- SnGe$_4$Te$_5$ (Cm): rev-vdW-DF2 (remark: doubtful: it includes the strain energy of another functional's geometry) formation energy -0.14 eV/atom
- CrTa$_4$, (100)-oriented film, film thickness ~7 Å, {210}-oriented with respect to the parent cubic axes: DFT (PBEsol) work function 4.04 eV
- Zn$_2$Ni$_3$Ti (P$\bar{3}$m1), (10$\bar{1}$0) facet, t$_{film}$ = 7.1 Å: DFT-LDA work function 4.17 eV
- GaIn$_5$As$_2$Sb$_4$ (Pm): DFT (PBEsol) density of states within about 0.4 eV of the Fermi level 0.485 states/eV per atom